DFT results

Formula; Symmetry; Case; Functional; Component of the lattice thermal conductivity tensor along c at 600 K (DFT-HSE06, BTE) [W/mK]
rhombohedral LaAlO3; R-3c, No. 167; temperature: 600; DFT-HSE06; 5.65